Simulation summary

- GaBPSb [P3m1]: GGA-PBEsol lowest zone-center optical phonon frequency (negative if imaginary) 73.98 cm-1